Computed values

When As on In's site in bixbyite In2O3 in Ia-3 (S6-symmetric In site, charge +2, no free-carrier scattering, 1e20 defects/cm³) is calculated with r2SCAN + T-matrix and Boltzmann transport (remark: this method missed its lab check on dopants that give free carriers), the κ_L (300 K, defect mass perturbation only) is 13.2 W/(m K).

We ran harmonic transition-state theory on RPBE//rev-vdW-DF2 on the conversion of adsorbed CH₂CCCHCHCH and adsorbed oxygen into adsorbed CH₂CCCHCHC and adsorbed OH on Rh(211) and found that its log10 of the forward rate constant in s⁻¹ at 200 °C, per site at unit coverages is -0.6, its log10 of the forward rate constant in s⁻¹ at 300 °C, per site at unit coverages is 1.8, its log10 of the forward rate constant in s⁻¹ at 400 °C, per site at unit coverages is 3.4 and its log10 of the backward rate constant in site⁻¹ s⁻¹ at 300 °C and unit coverages is -2.0.

We ran ωB97X-D3(BJ) on gaseous Ru(CO)2(PMe3) (name: dicarbonyl(trimethylphosphine)ruthenium) and found that its Hirshfeld charge of the ruthenium atom is 0.03 e, its algebraically smallest Hirshfeld charge of an individual carbon monoxide ligand is -0.18 e, its maximum Hirshfeld partial charge among the CO ligands is -0.11 e and its Hirshfeld charge on the trimethylphosphine ligand is 0.25 e.

We ran ωB97M-V//ωB97X-D3(BJ) on the dissociative (e,2e) reaction of gas-phase CF₂Br leading to neutral CF₂ and the Br⁺ ion (remark: not checked against measurements) and found that its thermochemical onset at 0 K is 12.98 eV.